First-principles data

r2SCAN run on orthorhombic CsCu5S3 in Pmma finished: n-type DOS effective mass = 1.2 m_e, CB effective density of states at room temperature = 3.4e+19 cm⁻³, energy distance from the lowest conduction band to the next = 0.72 eV, valence-band hole effective mass = 0.68 m_e, hole density-of-states effective mass = 2.4 m_e, valence band effective density of states N_v at room temperature = 9.3e+19 cm⁻³
r2SCAN run on Cu10Hg3Zn2Sn5S20 in C2, 119Sn Mössbauer spectrum finished: ⟨δ⟩ relative to CaSnO3 or SnO2 = 1.64 mm/s
HSE06 run on monoclinic Ba2TaVS6 in C2/m finished: calculated E_gap = 1.31 eV
r²SCAN+rVV10 run on tetragonal Zn4MnTe5 in I-4 finished: magnetization M = 0.00 μB per atom
r2SCAN run on CoNi2AuAl4 in R-3m finished: number of electrons in occupied 3p states per Al atom = 2.4, barycentre of the filled part of the Al 3p band referenced to the Fermi energy = -4.74 eV
r²SCAN+rVV10 shifted to the HSE06 gap run on tetragonal AgIn5Te4Se4 in P-42m finished: calculated offset of the absorption onset above the band gap = 0.21 eV, lowest photon energy with direct absorption coefficient α_dir ≥ 10 μm⁻¹ = 2.23 eV, linear absorption coefficient (direct transitions, 589 nm) = 6.0 per μm, ideal solar cell efficiency for a 0.5 μm thick absorber with direct absorption only = 19.7 %
HSE06 run on rhombohedral NiIn2GeO6 in R3 finished: calculated minimum direct band gap = 3.27 eV
r2SCAN run on La2RhIr4B4 in Fmmm finished: number of electrons in occupied 5d states per La atom = 2.1, barycentre of the filled part of the La 5d band referenced to the Fermi energy = -3.48 eV, number of electrons in occupied 4f states per La atom = 0.2, barycentre of the filled part of the La 4f band referenced to the Fermi energy = -2.55 eV, number of electrons in occupied 4d states per Rh atom = 8.1, barycentre of the filled part of the Rh 4d band referenced to the Fermi energy = -3.45 eV
r2SCAN run on tetragonal Sc5InGe2 in I4/mcm finished: real part of the dielectric function at 633 nm = -0.15, ε″(633 nm) = 12
r²SCAN shifted to the HSE06 gap run on rhombohedral Tl3Sr2BiO8 in R3m finished: n_⊥c (λ = 589 nm) = 2.38, index of refraction for c-polarized light (589 nm) = 2.41
r2SCAN run on monoclinic NaAlTi3O8 in Cm finished: electron effective mass = 3.70 m_e
r²SCAN shifted to the HSE06 gap + SOC run on orthorhombic SrPbGeO4 in P212121 finished: lowest photon energy with direct absorption coefficient α_dir ≥ 1 μm⁻¹ = 4.49 eV, calculated offset of the absorption onset above the band gap = 0.01 eV, lowest photon energy with direct absorption coefficient α_dir ≥ 10 μm⁻¹ = 4.58 eV, linear absorption coefficient (direct transitions, 589 nm) = 0.00 per μm, ideal solar cell efficiency for a 0.5 μm thick absorber with direct absorption only = 0.0 %